Computed values

ordered ZnS0.75Se0.25 [No. 38] by Stillinger-Weber (force field) -> average volume per atom 20.8 Å^3/atom
CdSnSb2 [R3m] by PET-OMAD-S (machine-learned potential) -> average volume per atom 34.3 Å^3/atom
InI [No. 63], free-standing 2D crystal, 2 layers by rev-vdW-DF2 -> average distance from each atom to its closest neighbor 3.237 Å, out-of-plane distance between the outermost atoms 10.07 Å, mean interlayer d-spacing 6.353 Å
ordered Hf0.5Zr0.5O2 [No. 12], free-standing 2D crystal, 1 layer by HSE06@PBE -> calculated energy gap 6.43 eV